DFT results

Q: What does GLLB-SC give for ZnCaSeTe (space group No. 156)?
A: The electron effective mass m* is 0.15 m0.